DFT results

crystal & symmetry & case & functional & result \\
\hline
AlNi12P3 & P4/mmm, no. 123 & P = 6 GPa & r²SCAN & relative change in volume ΔV/V0 -2.526 % \\
Co3FeMnNi2Pt & P2/m, no. 10 & +1.2% isotropic strain within the (001) plane & HSE12 & net magnetic moment μ 1.9 μB per atom \\
SnAs4Se7 & P-3m1 & +2.4% uniaxial strain along [11-20] & r2SCAN+rVV10 & cell volume per atom 24 Å³ per atom \\
TiNbN2 & P4/mmm & - & vdW-DF-cx & computed energy band gap 0.0 eV \\